Relaxed structures from a DFT study of SF6 adsorbed on bare β-Si3N4(0001)

They can include metastable forms and reference structures, such as a clean host or a free molecule. Learned potentials proposed many of the starting structures, and made any amorphous part.

A slab (F6H18N60SSi45), relaxed in r2SCAN+rVV10 with the first 60 atoms held:
130
Lattice="13.1581 0 0 -6.5791 11.3953 0 0 0 28" pbc="T T F"
H 10.907 0.976 5
H 6.859 1.361 5
H 1.971 1.461 5
H 4.328 4.775 5
H 0.28 5.159 5
H 8.55 5.26 5
H -2.251 8.573 5
H 6.859 8.957 5
H 1.971 9.058 5
H 4.546 1.866 5.36
H -0.657 2.727 5.36
H 9.268 3.005 5.359
H -2.033 5.664 5.36
H 5.922 6.525 5.36
H 2.689 6.803 5.359
H 4.546 9.463 5.36
H -0.657 10.323 5.36
H -3.89 10.602 5.359
N 8.772 0 6.197
Si 10.487 0.212 6.197
Si 7.731 1.379 6.197
Si 1.52 2.207 6.197
N -0.203 2.392 6.197
N 4.609 2.426 6.197
N 8.752 2.779 6.197
N 2.193 3.798 6.197
Si 3.908 4.011 6.197
Si 1.152 5.177 6.197
Si 8.099 6.006 6.197
N -1.97 6.225 6.197
N 6.376 6.191 6.197
N 2.173 6.577 6.197
N -4.386 7.597 6.197
Si -2.672 7.809 6.197
Si 7.731 8.975 6.197
Si 1.52 9.804 6.197
N -0.203 9.989 6.197
N 4.609 10.023 6.197
N -4.406 10.375 6.197
N 4.386 0 7.649
N 10.985 1.02 7.649
N 1.97 1.372 7.649
N 6.782 1.406 7.649
Si 5.059 1.591 7.649
Si -1.152 2.42 7.649
Si 9.251 3.586 7.649
N -2.193 3.799 7.649
N 4.406 4.818 7.649
N 0.203 5.205 7.649
N 8.549 5.171 7.649
Si -1.52 5.389 7.649
Si 5.427 6.218 7.649
Si 2.672 7.384 7.649
N 4.386 7.597 7.649
N -2.173 8.617 7.649
N 1.97 8.969 7.649
N 6.782 9.003 7.649
Si 5.059 9.188 7.649
Si -1.152 10.017 7.649
Si -3.908 11.183 7.649
N 8.771 0.001 9.116
Si 10.502 0.188 9.073
Si 7.747 1.406 9.072
Si 1.488 2.199 9.093
N -0.234 2.355 9.114
N 4.657 2.416 9.115
N 8.736 2.822 9.113
N 2.195 3.793 9.117
Si 3.921 3.981 9.071
Si 1.17 5.198 9.07
Si 8.066 6.006 9.072
N -1.926 6.214 9.113
N 6.344 6.157 9.115
N 2.158 6.62 9.113
N -4.385 7.596 9.12
Si -2.654 7.78 9.072
Si 7.748 9.001 9.069
Si 1.488 9.806 9.071
N -0.234 9.952 9.115
N 4.655 10.015 9.115
N -4.419 10.417 9.112
N 10.893 1.036 10.542
N 6.819 1.327 10.548
N 4.317 4.831 10.541
N 0.236 5.125 10.538
N 8.597 5.234 10.543
N -2.254 8.619 10.549
N 6.814 8.913 10.539
N 2.025 9.043 10.545
N 2.014 1.431 10.571
Si 5.083 1.58 10.638
Si -1.164 2.411 10.642
Si 9.255 3.61 10.633
N -2.193 3.798 10.586
Si -1.493 5.372 10.633
Si 5.399 6.204 10.635
Si 2.666 7.412 10.636
N 4.383 7.599 10.594
Si 5.082 9.175 10.636
Si -1.174 10 10.638
Si -3.906 11.205 10.631
N -2.19 11.394 10.594
Si 7.963 1.469 11.79
Si 3.855 3.774 11.783
Si 1.382 5.263 11.777
Si 7.904 6.138 11.794
Si -2.706 7.556 11.79
Si -5.197 9.03 11.777
Si 1.332 9.959 11.791
Si 3.879 11.373 11.788
Si 1.342 2.299 11.883
N -0.254 2.339 12.039
N 4.647 2.406 12.038
N 8.762 2.831 12.043
N -1.927 6.184 12.044
N 6.325 6.173 12.042
N 2.168 6.633 12.038
N -0.247 9.974 12.044
N 4.659 9.999 12.043
N -4.37 10.373 12.022
N 2.183 3.807 12.243
N 8.778 0.001 12.26
N 8.773 7.572 12.262
F 2.088 1.382 13.397
F 0.401 0.242 14.425
F 0.706 2.361 14.931
S 1.577 1.071 15.008
F -4.086 11.216 14.963
F 2.794 1.936 15.462
F 1.145 0.791 16.471

A slab (F6H18N60SSi45), relaxed in r2SCAN+rVV10 with the first 60 atoms held:
130
Lattice="13.1581 0 0 -6.5791 11.3953 0 0 0 28" pbc="T T F"
H 10.907 0.976 5
H 6.859 1.361 5
H 1.971 1.461 5
H 4.328 4.775 5
H 0.28 5.159 5
H 8.55 5.26 5
H -2.251 8.573 5
H 6.859 8.957 5
H 1.971 9.058 5
H 4.546 1.866 5.36
H -0.657 2.727 5.36
H 9.268 3.005 5.359
H -2.033 5.664 5.36
H 5.922 6.525 5.36
H 2.689 6.803 5.359
H 4.546 9.463 5.36
H -0.657 10.323 5.36
H -3.89 10.602 5.359
N 8.772 0 6.197
Si 10.487 0.212 6.197
Si 7.731 1.379 6.197
Si 1.52 2.207 6.197
N -0.203 2.392 6.197
N 4.609 2.426 6.197
N 8.752 2.779 6.197
N 2.193 3.798 6.197
Si 3.908 4.011 6.197
Si 1.152 5.177 6.197
Si 8.099 6.006 6.197
N -1.97 6.225 6.197
N 6.376 6.191 6.197
N 2.173 6.577 6.197
N -4.386 7.597 6.197
Si -2.672 7.809 6.197
Si 7.731 8.975 6.197
Si 1.52 9.804 6.197
N -0.203 9.989 6.197
N 4.609 10.023 6.197
N -4.406 10.375 6.197
N 4.386 0 7.649
N 10.985 1.02 7.649
N 1.97 1.372 7.649
N 6.782 1.406 7.649
Si 5.059 1.591 7.649
Si -1.152 2.42 7.649
Si 9.251 3.586 7.649
N -2.193 3.799 7.649
N 4.406 4.818 7.649
N 0.203 5.205 7.649
N 8.549 5.171 7.649
Si -1.52 5.389 7.649
Si 5.427 6.218 7.649
Si 2.672 7.384 7.649
N 4.386 7.597 7.649
N -2.173 8.617 7.649
N 1.97 8.969 7.649
N 6.782 9.003 7.649
Si 5.059 9.188 7.649
Si -1.152 10.017 7.649
Si -3.908 11.183 7.649
N 8.771 -0.001 9.12
Si 10.5 0.185 9.069
Si 7.747 1.407 9.072
Si 1.49 2.207 9.072
N -0.233 2.356 9.115
N 4.654 2.419 9.113
N 8.739 2.823 9.115
N 2.194 3.799 9.116
Si 3.923 3.983 9.072
Si 1.169 5.204 9.071
Si 8.066 6.009 9.071
N -1.925 6.217 9.113
N 6.343 6.154 9.115
N 2.157 6.622 9.115
N 8.766 7.598 9.117
Si -2.663 7.783 9.07
Si 7.739 9.007 9.093
Si 1.485 9.804 9.072
N -0.234 9.956 9.114
N 4.651 10.014 9.112
N -4.423 10.42 9.114
N 10.891 1.037 10.54
N 6.813 1.333 10.543
N 2.029 1.443 10.542
N 4.318 4.827 10.549
N 0.24 5.12 10.545
N 8.603 5.241 10.541
N -2.259 8.628 10.538
N 2.012 9.038 10.549
N 4.386 0 10.586
Si 5.078 1.575 10.633
Si -1.175 2.406 10.636
Si 9.252 3.617 10.635
N -2.19 3.8 10.594
Si -1.493 5.38 10.636
Si 5.406 6.203 10.639
Si 2.668 7.412 10.638
N 4.383 7.595 10.594
N 6.811 8.936 10.572
Si 5.077 9.175 10.632
Si -1.18 10.002 10.633
Si -3.91 11.198 10.642
Si 7.942 1.481 11.794
Si 1.331 2.349 11.788
Si 3.869 3.764 11.79
Si 1.379 5.262 11.791
Si 7.919 6.17 11.783
Si -2.713 7.567 11.777
Si 1.317 9.96 11.79
Si 3.84 11.381 11.777
Si 7.897 9.083 11.884
N -0.249 2.36 12.043
N 4.649 2.391 12.043
N 8.762 2.831 12.042
N -1.919 6.202 12.038
N 6.338 6.168 12.038
N 2.182 6.623 12.044
N -0.261 9.972 12.044
N 4.59 9.993 12.023
N -4.427 10.445 12.039
N -4.375 7.601 12.243
N 8.749 0.011 12.263
N 2.191 3.793 12.26
F 6.736 8.897 13.402
F 6.598 10.947 14.399
F -4.884 9.622 14.929
F 5.179 9.362 14.959
S 6.721 9.523 15.005
F 6.854 8.042 15.483
F 6.695 10.06 16.46

A slab (F6H18N60SSi45), relaxed in r2SCAN+rVV10 with the first 60 atoms held:
130
Lattice="13.1581 0 0 -6.5791 11.3953 0 0 0 28" pbc="T T F"
H 10.907 0.976 5
H 6.859 1.361 5
H 1.971 1.461 5
H 4.328 4.775 5
H 0.28 5.159 5
H 8.55 5.26 5
H -2.251 8.573 5
H 6.859 8.957 5
H 1.971 9.058 5
H 4.546 1.866 5.36
H -0.657 2.727 5.36
H 9.268 3.005 5.359
H -2.033 5.664 5.36
H 5.922 6.525 5.36
H 2.689 6.803 5.359
H 4.546 9.463 5.36
H -0.657 10.323 5.36
H -3.89 10.602 5.359
N 8.772 0 6.197
Si 10.487 0.212 6.197
Si 7.731 1.379 6.197
Si 1.52 2.207 6.197
N -0.203 2.392 6.197
N 4.609 2.426 6.197
N 8.752 2.779 6.197
N 2.193 3.798 6.197
Si 3.908 4.011 6.197
Si 1.152 5.177 6.197
Si 8.099 6.006 6.197
N -1.97 6.225 6.197
N 6.376 6.191 6.197
N 2.173 6.577 6.197
N -4.386 7.597 6.197
Si -2.672 7.809 6.197
Si 7.731 8.975 6.197
Si 1.52 9.804 6.197
N -0.203 9.989 6.197
N 4.609 10.023 6.197
N -4.406 10.375 6.197
N 4.386 0 7.649
N 10.985 1.02 7.649
N 1.97 1.372 7.649
N 6.782 1.406 7.649
Si 5.059 1.591 7.649
Si -1.152 2.42 7.649
Si 9.251 3.586 7.649
N -2.193 3.799 7.649
N 4.406 4.818 7.649
N 0.203 5.205 7.649
N 8.549 5.171 7.649
Si -1.52 5.389 7.649
Si 5.427 6.218 7.649
Si 2.672 7.384 7.649
N 4.386 7.597 7.649
N -2.173 8.617 7.649
N 1.97 8.969 7.649
N 6.782 9.003 7.649
Si 5.059 9.188 7.649
Si -1.152 10.017 7.649
Si -3.908 11.183 7.649
N 8.765 0.002 9.119
Si 10.495 0.187 9.071
Si 7.738 1.412 9.097
Si 1.485 2.206 9.072
N -0.234 2.359 9.113
N 4.651 2.417 9.112
N 8.736 2.823 9.113
N 2.192 3.797 9.121
Si 3.922 3.983 9.07
Si 1.168 5.205 9.072
Si 8.069 6.004 9.073
N -1.925 6.217 9.113
N 6.345 6.155 9.115
N 2.16 6.62 9.114
N -4.387 7.597 9.117
Si -2.657 7.782 9.071
Si 7.747 9.003 9.072
Si 1.488 9.809 9.069
N -0.236 9.954 9.114
N 4.654 10.016 9.113
N -4.422 10.421 9.116
N 10.899 1.032 10.539
N 2.009 1.439 10.549
N 4.314 4.836 10.541
N 0.235 5.133 10.543
N 8.607 5.239 10.544
N -2.261 8.625 10.547
N 6.819 8.924 10.547
N 2.024 9.039 10.538
N 6.811 1.345 10.578
Si 5.077 1.578 10.631
Si -1.18 2.405 10.634
Si 9.252 3.6 10.64
N -2.191 3.8 10.582
Si -1.499 5.375 10.632
Si 5.404 6.207 10.636
Si 2.673 7.416 10.634
N 4.389 7.601 10.593
Si 5.084 9.181 10.637
Si -1.174 10 10.634
Si -3.912 11.211 10.639
N -2.196 11.392 10.595
Si 1.318 2.366 11.79
Si 3.84 3.786 11.78
Si 1.363 5.282 11.795
Si 7.91 6.146 11.79
Si -2.71 7.561 11.788
Si -5.198 9.06 11.792
Si 1.341 9.968 11.778
Si 3.86 11.371 11.78
Si 7.892 1.488 11.9
N -0.26 2.377 12.044
N 4.574 2.39 12.02
N 8.755 2.835 12.036
N -1.927 6.19 12.043
N 6.329 6.167 12.042
N 2.182 6.633 12.042
N -0.24 9.966 12.034
N 4.651 10.003 12.037
N -4.391 10.418 12.047
N 8.776 0.004 12.251
N 2.169 3.813 12.263
N 8.771 7.59 12.26
F 6.775 1.509 13.433
F 5.012 0.252 14.176
F 0.464 11.051 14.778
S 6.159 0.925 14.955
F 5.351 2.253 15.023
F 7.377 1.655 15.613
F 5.624 0.445 16.329

A slab (F6H18N60SSi45), relaxed in r2SCAN+rVV10 with the first 60 atoms held:
130
Lattice="13.1581 0 0 -6.5791 11.3953 0 0 0 28" pbc="T T F"
H 10.907 0.976 5
H 6.859 1.361 5
H 1.971 1.461 5
H 4.328 4.775 5
H 0.28 5.159 5
H 8.55 5.26 5
H -2.251 8.573 5
H 6.859 8.957 5
H 1.971 9.058 5
H 4.546 1.866 5.36
H -0.657 2.727 5.36
H 9.268 3.005 5.359
H -2.033 5.664 5.36
H 5.922 6.525 5.36
H 2.689 6.803 5.359
H 4.546 9.463 5.36
H -0.657 10.323 5.36
H -3.89 10.602 5.359
N 8.772 0 6.197
Si 10.487 0.212 6.197
Si 7.731 1.379 6.197
Si 1.52 2.207 6.197
N -0.203 2.392 6.197
N 4.609 2.426 6.197
N 8.752 2.779 6.197
N 2.193 3.798 6.197
Si 3.908 4.011 6.197
Si 1.152 5.177 6.197
Si 8.099 6.006 6.197
N -1.97 6.225 6.197
N 6.376 6.191 6.197
N 2.173 6.577 6.197
N -4.386 7.597 6.197
Si -2.672 7.809 6.197
Si 7.731 8.975 6.197
Si 1.52 9.804 6.197
N -0.203 9.989 6.197
N 4.609 10.023 6.197
N -4.406 10.375 6.197
N 4.386 0 7.649
N 10.985 1.02 7.649
N 1.97 1.372 7.649
N 6.782 1.406 7.649
Si 5.059 1.591 7.649
Si -1.152 2.42 7.649
Si 9.251 3.586 7.649
N -2.193 3.799 7.649
N 4.406 4.818 7.649
N 0.203 5.205 7.649
N 8.549 5.171 7.649
Si -1.52 5.389 7.649
Si 5.427 6.218 7.649
Si 2.672 7.384 7.649
N 4.386 7.597 7.649
N -2.173 8.617 7.649
N 1.97 8.969 7.649
N 6.782 9.003 7.649
Si 5.059 9.188 7.649
Si -1.152 10.017 7.649
Si -3.908 11.183 7.649
N 8.777 0.005 9.119
Si 10.512 0.19 9.097
Si 7.75 1.404 9.069
Si 1.488 2.209 9.07
N -0.233 2.36 9.112
N 4.653 2.416 9.114
N 8.738 2.824 9.114
N 2.192 3.8 9.12
Si 3.923 3.982 9.072
Si 1.168 5.207 9.072
Si 8.067 6.007 9.071
N -1.923 6.216 9.116
N 6.347 6.155 9.113
N 2.16 6.62 9.113
N -4.386 7.597 9.117
Si -2.656 7.782 9.072
Si 7.744 9.003 9.073
Si 1.493 9.81 9.071
N -0.232 9.954 9.113
N 4.656 10.015 9.113
N -4.422 10.419 9.115
N 6.816 1.324 10.538
N 2.03 1.443 10.541
N 4.327 4.827 10.543
N 0.242 5.137 10.549
N 8.599 5.242 10.547
N -2.261 8.625 10.547
N 6.813 8.918 10.544
N 2.023 9.037 10.539
N 10.917 1.026 10.577
Si 5.085 1.574 10.634
Si -1.172 2.411 10.631
Si 9.247 3.613 10.634
N -2.195 3.803 10.594
Si -1.494 5.379 10.638
Si 5.404 6.208 10.632
Si 2.673 7.416 10.633
N 4.386 7.594 10.582
Si 5.071 9.179 10.64
Si -1.17 9.999 10.637
Si -3.906 11.208 10.636
N -2.191 11.391 10.593
Si 7.962 1.451 11.777
Si 1.359 2.379 11.78
Si 3.893 3.775 11.795
Si 1.39 5.272 11.79
Si 7.903 6.162 11.788
Si -2.713 7.569 11.792
Si -5.211 9.069 11.79
Si 1.337 9.963 11.78
Si 10.5 0.017 11.899
N -0.218 2.442 12.02
N 4.653 2.39 12.042
N 8.752 2.822 12.034
N -1.94 6.191 12.047
N 6.324 6.171 12.043
N 2.189 6.634 12.044
N -0.243 9.963 12.037
N 4.658 9.993 12.036
N -4.403 10.427 12.042
N 2.193 11.39 12.25
N 2.217 3.812 12.264
N 8.766 7.601 12.26
F 11.07 0.987 13.424
F 10.863 3.119 14.221
F 9.325 1.646 14.777
F -0.738 1.801 15.041
S 10.866 1.768 14.965
F 10.883 0.332 15.585
F 10.712 2.436 16.355

A slab (F6H18N60SSi45), relaxed in r2SCAN+rVV10 with the first 60 atoms held:
130
Lattice="13.1581 0 0 -6.5791 11.3953 0 0 0 28" pbc="T T F"
H 10.907 0.976 5
H 6.859 1.361 5
H 1.971 1.461 5
H 4.328 4.775 5
H 0.28 5.159 5
H 8.55 5.26 5
H -2.251 8.573 5
H 6.859 8.957 5
H 1.971 9.058 5
H 4.546 1.866 5.36
H -0.657 2.727 5.36
H 9.268 3.005 5.359
H -2.033 5.664 5.36
H 5.922 6.525 5.36
H 2.689 6.803 5.359
H 4.546 9.463 5.36
H -0.657 10.323 5.36
H -3.89 10.602 5.359
N 8.772 0 6.197
Si 10.487 0.212 6.197
Si 7.731 1.379 6.197
Si 1.52 2.207 6.197
N -0.203 2.392 6.197
N 4.609 2.426 6.197
N 8.752 2.779 6.197
N 2.193 3.798 6.197
Si 3.908 4.011 6.197
Si 1.152 5.177 6.197
Si 8.099 6.006 6.197
N -1.97 6.225 6.197
N 6.376 6.191 6.197
N 2.173 6.577 6.197
N -4.386 7.597 6.197
Si -2.672 7.809 6.197
Si 7.731 8.975 6.197
Si 1.52 9.804 6.197
N -0.203 9.989 6.197
N 4.609 10.023 6.197
N -4.406 10.375 6.197
N 4.386 0 7.649
N 10.985 1.02 7.649
N 1.97 1.372 7.649
N 6.782 1.406 7.649
Si 5.059 1.591 7.649
Si -1.152 2.42 7.649
Si 9.251 3.586 7.649
N -2.193 3.799 7.649
N 4.406 4.818 7.649
N 0.203 5.205 7.649
N 8.549 5.171 7.649
Si -1.52 5.389 7.649
Si 5.427 6.218 7.649
Si 2.672 7.384 7.649
N 4.386 7.597 7.649
N -2.173 8.617 7.649
N 1.97 8.969 7.649
N 6.782 9.003 7.649
Si 5.059 9.188 7.649
Si -1.152 10.017 7.649
Si -3.908 11.183 7.649
N 8.773 0.008 9.124
Si 10.507 0.182 9.071
Si 7.744 1.41 9.071
Si 1.489 2.185 9.117
N -0.228 2.366 9.098
N 4.646 2.414 9.109
N 8.741 2.815 9.104
N 2.193 3.788 9.113
Si 3.918 3.981 9.067
Si 1.172 5.198 9.064
Si 8.075 6.023 9.061
N -1.943 6.215 9.087
N 6.352 6.165 9.101
N 2.163 6.617 9.108
N -4.385 7.608 9.108
Si -2.65 7.792 9.108
Si 7.74 9.008 9.109
Si 1.482 9.812 9.067
N -0.233 9.977 9.105
N 4.648 10.012 9.106
N -4.413 10.42 9.138
N 10.919 1.048 10.532
N 6.811 1.362 10.547
N 4.319 4.84 10.528
N 0.219 5.146 10.522
N 8.605 5.226 10.518
N 2.027 9.047 10.531
N 4.381 0.009 10.625
N 1.979 1.42 10.611
Si 5.07 1.593 10.636
Si -1.151 2.428 10.611
Si 9.244 3.613 10.614
N 10.959 3.799 10.561
Si -1.522 5.389 10.591
Si 5.419 6.202 10.62
Si 2.671 7.419 10.628
N 4.39 7.592 10.596
N -2.201 8.6 10.577
N 6.815 8.96 10.573
Si 5.084 9.176 10.628
Si -1.171 10.007 10.633
Si -3.913 11.195 10.667
Si 10.456 0.026 11.8
Si 7.946 1.483 11.801
Si 3.829 3.808 11.786
Si 1.353 5.296 11.777
Si 7.958 6.169 11.776
Si 1.387 9.987 11.79
Si 1.382 2.28 12.024
N -0.249 2.385 11.993
N 4.643 2.444 12.013
N 8.764 2.843 12.024
N 6.364 6.106 11.992
N -1.921 6.194 11.97
N 2.127 6.678 12.021
Si -2.616 7.694 12.03
Si 7.758 8.968 12.032
N 4.551 9.991 11.993
N -0.191 10.09 11.991
N -4.406 10.329 12.063
N 2.172 3.868 12.198
N -4.363 7.56 12.193
N 8.789 0.047 12.271
F -2.083 8.522 13.262
F 6.804 8.981 13.293
F 1.969 1.618 13.354
F -2.762 11.219 13.741
S -4.22 10.835 14.086
F -4.011 9.352 14.499
F -3.944 11.318 15.63

A slab (F6H18N60SSi45), relaxed in r2SCAN+rVV10 with the first 60 atoms held:
130
Lattice="13.1581 0 0 -6.5791 11.3953 0 0 0 28" pbc="T T F"
H 10.907 0.976 5
H 6.859 1.361 5
H 1.971 1.461 5
H 4.328 4.775 5
H 0.28 5.159 5
H 8.55 5.26 5
H -2.251 8.573 5
H 6.859 8.957 5
H 1.971 9.058 5
H 4.546 1.866 5.36
H -0.657 2.727 5.36
H 9.268 3.005 5.359
H -2.033 5.664 5.36
H 5.922 6.525 5.36
H 2.689 6.803 5.359
H 4.546 9.463 5.36
H -0.657 10.323 5.36
H -3.89 10.602 5.359
N 8.772 0 6.197
Si 10.487 0.212 6.197
Si 7.731 1.379 6.197
Si 1.52 2.207 6.197
N -0.203 2.392 6.197
N 4.609 2.426 6.197
N 8.752 2.779 6.197
N 2.193 3.798 6.197
Si 3.908 4.011 6.197
Si 1.152 5.177 6.197
Si 8.099 6.006 6.197
N -1.97 6.225 6.197
N 6.376 6.191 6.197
N 2.173 6.577 6.197
N -4.386 7.597 6.197
Si -2.672 7.809 6.197
Si 7.731 8.975 6.197
Si 1.52 9.804 6.197
N -0.203 9.989 6.197
N 4.609 10.023 6.197
N -4.406 10.375 6.197
N 4.386 0 7.649
N 10.985 1.02 7.649
N 1.97 1.372 7.649
N 6.782 1.406 7.649
Si 5.059 1.591 7.649
Si -1.152 2.42 7.649
Si 9.251 3.586 7.649
N -2.193 3.799 7.649
N 4.406 4.818 7.649
N 0.203 5.205 7.649
N 8.549 5.171 7.649
Si -1.52 5.389 7.649
Si 5.427 6.218 7.649
Si 2.672 7.384 7.649
N 4.386 7.597 7.649
N -2.173 8.617 7.649
N 1.97 8.969 7.649
N 6.782 9.003 7.649
Si 5.059 9.188 7.649
Si -1.152 10.017 7.649
Si -3.908 11.183 7.649
Si 10.526 0.222 9.104
Si 7.742 1.38 9.115
Si 1.514 2.2 9.122
N -0.204 2.378 9.084
N 4.621 2.415 9.111
N 8.776 2.756 9.083
Si 1.159 5.218 9.06
Si 8.083 6.019 9.05
N -1.998 6.237 9.069
N 6.367 6.194 9.076
N 2.172 6.608 9.081
Si -2.692 7.807 9.069
Si 7.695 8.986 9.137
Si 1.503 9.763 9.107
N -0.224 9.947 9.115
N 4.639 10.025 9.104
N -4.424 10.376 9.113
N 2.202 3.816 9.211
Si 3.944 4.016 9.154
N 8.745 7.606 9.151
N 2.212 11.367 9.19
N 8.612 5.141 10.426
N 0.131 5.23 10.408
Si 5.109 1.531 10.528
Si 5.447 6.263 10.543
Si -3.876 11.172 10.549
N 11.018 1.103 10.59
N 1.976 1.339 10.571
N 6.808 1.405 10.573
Si -1.086 2.547 10.594
Si 9.269 3.535 10.585
N -2.202 3.819 10.555
N 4.466 4.847 10.602
Si -1.562 5.414 10.564
Si 2.617 7.29 10.631
N -2.284 8.637 10.552
N 1.962 8.937 10.609
N 6.736 8.925 10.591
Si 4.988 9.207 10.628
Si -1.145 9.968 10.644
N -2.175 11.372 10.584
N 4.34 7.579 10.663
Si 1.043 4.594 11.688
Si 10.37 0.059 11.779
F 4.634 2.322 11.822
N 0.085 2.957 11.816
Si 8.158 5.859 11.844
N 2.21 6.05 11.8
N 6.588 6.464 11.845
Si -2.737 7.565 11.79
Si 1.348 10.029 11.805
N 8.656 2.969 12.025
N -1.977 6.17 12.002
Si 7.221 8.119 12.032
N -0.238 9.951 12.042
N 4.47 10.022 11.987
N -4.3 10.326 12.03
Si 7.723 1.604 12.074
Si 1.591 2.164 12.059
Si 3.488 4.89 12.052
N 8.726 0.11 12.22
N 2.368 3.658 12.307
N 8.805 7.421 12.306
F 6.721 1.524 13.289
F 4.455 5.154 13.266
F 6.65 8.78 13.331
S -4.239 11.155 13.27
N 1.809 1.125 13.402
F -2.782 11.118 13.842
F -4.797 10.308 14.427

A slab (H18N60Si45), relaxed in r2SCAN+rVV10 with the first 60 atoms held:
123
Lattice="13.1581 0 0 -6.5791 11.3953 0 0 0 24" pbc="T T F"
H 10.907 0.976 5
H 6.859 1.361 5
H 1.971 1.461 5
H 4.328 4.775 5
H 0.28 5.159 5
H 8.55 5.26 5
H -2.251 8.573 5
H 6.859 8.957 5
H 1.971 9.058 5
H 4.546 1.866 5.36
H -0.657 2.727 5.36
H 9.268 3.005 5.359
H -2.033 5.664 5.36
H 5.922 6.525 5.36
H 2.689 6.803 5.359
H 4.546 9.463 5.36
H -0.657 10.323 5.36
H -3.89 10.602 5.359
N 8.772 0 6.197
Si 10.487 0.212 6.197
Si 7.731 1.379 6.197
Si 1.52 2.207 6.197
N -0.203 2.392 6.197
N 4.609 2.426 6.197
N 8.752 2.779 6.197
N 2.193 3.798 6.197
Si 3.908 4.011 6.197
Si 1.152 5.177 6.197
Si 8.099 6.006 6.197
N -1.97 6.225 6.197
N 6.376 6.191 6.197
N 2.173 6.577 6.197
N -4.386 7.597 6.197
Si -2.672 7.809 6.197
Si 7.731 8.975 6.197
Si 1.52 9.804 6.197
N -0.203 9.989 6.197
N 4.609 10.023 6.197
N -4.406 10.375 6.197
N 4.386 0 7.649
N 10.985 1.02 7.649
N 1.97 1.372 7.649
N 6.782 1.406 7.649
Si 5.059 1.591 7.649
Si -1.152 2.42 7.649
Si 9.251 3.586 7.649
N -2.193 3.799 7.649
N 4.406 4.818 7.649
N 0.203 5.205 7.649
N 8.549 5.171 7.649
Si -1.52 5.389 7.649
Si 5.427 6.218 7.649
Si 2.672 7.384 7.649
N 4.386 7.597 7.649
N -2.173 8.617 7.649
N 1.97 8.969 7.649
N 6.782 9.003 7.649
Si 5.059 9.188 7.649
Si -1.152 10.017 7.649
Si -3.908 11.183 7.649
Si 10.536 0.195 9.101
Si 7.731 1.394 9.092
Si 1.499 2.23 9.069
N -0.224 2.399 9.087
N 4.635 2.405 9.099
N 8.734 2.817 9.12
Si 3.958 3.966 9.095
Si 1.142 5.221 9.084
Si 8.086 6.008 9.075
N -1.972 6.237 9.084
N 6.367 6.186 9.096
N 2.156 6.607 9.09
N 8.755 7.596 9.128
Si -2.688 7.809 9.068
Si 7.71 8.981 9.126
Si 1.502 9.765 9.107
N -0.218 9.956 9.114
N 4.632 10.001 9.118
N -4.4 10.355 9.08
N 2.202 3.834 9.213
N 2.216 11.377 9.196
N 2.001 1.371 10.425
N 4.484 4.794 10.545
N 0.126 5.155 10.47
N -2.279 8.671 10.529
Si -3.902 11.207 10.492
N 11.026 1.055 10.598
N 6.78 1.325 10.551
Si -1.124 2.514 10.592
N 10.933 3.82 10.618
N 8.598 5.26 10.563
Si -1.583 5.43 10.601
Si 5.492 6.234 10.622
Si 2.673 7.275 10.618
N 4.374 7.563 10.629
N 1.96 8.901 10.615
N 6.817 9.031 10.599
Si 5.077 9.171 10.643
Si -1.167 10.012 10.627
N -2.207 11.38 10.581
Si 4.993 1.645 10.726
Si 9.216 3.621 10.652
Si 0.933 4.378 11.746
Si 7.915 1.465 11.791
N 0.094 2.796 11.831
Si 3.338 4.706 11.751
N 2.262 5.989 11.805
Si 7.974 6.279 11.796
Si -2.747 7.634 11.784
Si 1.325 9.945 11.811
Si 3.847 11.392 11.802
Si 1.641 1.917 11.997
N 8.753 2.805 12.046
N -1.979 6.243 12.011
N 6.387 6.252 12.033
N -0.259 9.988 12.044
N 4.525 9.964 12.021
N -4.573 10.729 12.102
N -4.375 7.729 12.25
N 8.747 0.007 12.255
Si 7.542 9.133 12.256
N 2.354 3.5 12.375
N 1.874 0.413 12.9
